Computed values

Calculations on V4SnC2Sb (space group P-6m2, hexagonal) with r2SCAN yield a resistivity times mean free path along worst axis of 32.7 ×10⁻¹⁶ Ω m² and a spin polarisation of current of -5 %.

With r2SCAN+U, we obtain for poitevinite (CuSO4·H2O) a largest spin moment within a sphere of 0.77 μB.

Calculations on C9H4FeN2O4 (space group P21/c) with r2SCAN+rVV10 yield an elastic constant (C44) of 14.3 GPa, an elastic constant (C55) of 30.4 GPa, an elastic constant (C66) of 30.1 GPa, an elastic constant (C15) of 24.4 GPa, an elastic constant (C25) of 7.0 GPa and an elastic constant (C35) of 32.0 GPa.

Calculations on MnSc2Se4 (space group C2/m, monoclinic) with r2SCAN yield a distance to the next valence band of its spin of 0.00 eV.